Calculated properties

Task: estimate the r2SCAN+rVV10 result for monoclinic Ge6H18F2N2Pd (space group C2/m).
Answer: d_avg (Ge site to first-shell neighbours) 1.526 Å

Q: What does r2SCAN give for monoclinic La5Ge4 (space group C2/m)?
A: The d_avg (Ge site to first-shell neighbours) is 2.823 Å.

Q: What does r2SCAN give for monoclinic PtGeNiSi3 (space group Pm)?
A: The d_avg (Ge site to first-shell neighbours) is 2.796 Å.

Task: estimate the r2SCAN result for monoclinic V2Zr2Ge3 (space group C2/m).
Answer: d_avg (Ge site to first-shell neighbours) 2.606 Å